[DFT (PBEsol)] CsLiF2 [C2/c]: hole self-trapping energy by the polaron equations = 1.29 eV, depth of the self-trapped hole's level by the polaron equations = 2.89 eV, root-mean-square radius of the self-trapped hole = 1.1 Å, largest move of an atom round the self-trapped hole = 0.33 Å